First-principles data

Formula & Symmetry & Theory & Bulk modulus B [GPa] & measured \\
\hline
AlNi$_{5}$Si & P4/mmm, #123 & r2SCAN & 196 & - \\
Sn$_{2}$K$_{2}$O$_{3}$ & R32, #155 & r2SCAN+rVV10 & 36 & - \\
Na2TlPt3Ir3B7N7Te12 & P3 & r2SCAN+rVV10 & 52 & - \\
InLa$_{4}$Te$_{3}$ & Pm$\bar{3}$m, #221 & r2SCAN+rVV10 & 56 & - \\
Zn$_{4}$CuBa$_{4}$Cs$_{2}$Ge$_{5}$Si$_{24}$ & I$\bar{4}$, #82 & r2SCAN & 71 & - \\
CdCu$_{2}$GeTe$_{2}$Se$_{2}$ & C2, #5 & r2SCAN+rVV10 & 60 & - \\
Fe4Ni18AlB6 & Imm2 & r2SCAN & 226 & - \\
Ni3IrPt2 & P3m1 & r2SCAN & 239 & - \\
Li2V7S8 & P-3m1 & r2SCAN & 88 & - \\
ZnCeCsS$_{3}$ & Cmcm, #63 & r2SCAN & 27 & - \\
Ir$_{2}$OsMo$_{2}$N & P3m1, #156 & r2SCAN & 359 & - \\
HfZnO$_{3}$ & R$\bar{3}$, #148 & r2SCAN & 173 & - \\
Al$_{6}$Au$_{2}$Ag$_{2}$Cu$_{6}$Ni$_{3}$ & Cmmm, #65 & r2SCAN & 149 & - \\
NiCo$_{2}$Ti & P4/mmm, #123 & r2SCAN & 192 & - \\
Zn4In8Se15S & R3m & r2SCAN & 65 & - \\
Ta$_{5}$Na$_{2}$N$_{8}$ & P2/m, #10 & r2SCAN & 184 & - \\
PbO$_{2}$ & P2$_{1}$/c, #14 & r2SCAN & 125 & PbO2 (rutile type, P42/mnm): bulk modulus = 175 GPa \\
In$_{3}$Pt$_{6}$Ca$_{13}$Ba$_{2}$ & C2/m, #12 & PBEsol & 39 & - \\
ordered AlSb$_{0.5}$As$_{0.5}$ & Pmn2$_{1}$, #31 & r2SCAN+rVV10 & 66 & - \\
ZrReSi & P-62m & r2SCAN & 221 & - \\
MgGa2Te4 & Pc & r2SCAN+rVV10 & 31 & - \\
Sc5RhPd3Cu & P4/nmm & r2SCAN & 117 & - \\
Ta$_{4}$HfC$_{5}$ & I4/m, #87 & r2SCAN & 321 & - \\
Sn$_{6}$InCd$_{6}$Ag$_{14}$GdTe$_{14}$Se$_{14}$ & C2, #5 & r2SCAN+rVV10 & 44 & - \\